[DFT-PBEsol] Sn2AuInCu2 (P-4m2): atomic volume = 19.7 Å^3/atom
[DFT-r2SCAN] CoLaSi (P4/nmm): DOS near EF (about ±0.4 eV) = 0.609 states/eV per atom, electron spin polarization in an energy window around EF = 12.01 %, maximum spin magnetic moment on a single atom = 0.657 μ_B
[MACE-MPA-0 (machine-learned potential)] Ba3CaSi8 (R32): ΔHf = -0.34 eV atom⁻¹
[GFN1-xTB (tight binding)] ordered Sn0.5Ge0.5 (P-6m2), uniaxial strain ∥ [0001]: +0.75%: elastic strain energy = 0.476 meV per atom, uniaxial tensile stress (negative in compression) = 0.697 GPa
[EAM (force field)] Ti2TaW3 (Cmmm): VRH shear modulus G = 99.93 GPa, VRH-averaged elastic modulus E = 261.1 GPa, νH = 0.306, aggregate compressional wave velocity VP = 5.101 km/s, polycrystalline transverse sound velocity = 2.696 km/s, ΘD (elastic) = 351.2 K
[SevenNet-0 (machine-learned potential)] AlCuSeS (Cm): atomic volume = 20.6 Å^3/atom
[DFT-r2SCAN] HfRhBi (F-43m): hole effective mass (harmonic mean over directions) = 0.225 m₀
[DFT-HSE06] NbAg4 (I4/m): DOS near EF (about ±0.2 eV) = 0.673 states/eV per atom
[DFT-PBEsol] orthorhombic LaGaO3 (Pnma), +2.4% shear strain between [100] and [010]: static k value = 27.2; vs observed: unstrained LaGaO3 (distorted perovskite, Pnma): static permittivity = 25
[DFT-r2SCAN] VH (Cccm): DOS near EF (about ±0.2 eV) = 0.298 states/eV per atom, mean magnitude of the group velocity on the Fermi surface = 4.524 10⁵ m/s, VRH shear modulus G = 71.02 GPa, VRH-averaged elastic modulus E = 189.9 GPa, νH = 0.337, aggregate compressional wave velocity VP = 7.266 km/s
[DFT-PBEsol] SnPbSeTe (R3m): density = 7.442 g/cm^3, average nearest-neighbor distance ⟨dNN⟩ = 3.047 Å, unit cell dimension a = 4.380 Å, c = 21.45 Å, average of the 6 shortest interatomic distances from the Sn site = 3.064 Å
[DFT-PBEsol] Hf4Sr3BaO12 (P4/mmm) (remark: doubtful): hole effective mass (harmonic mean over directions) = 1.436 m₀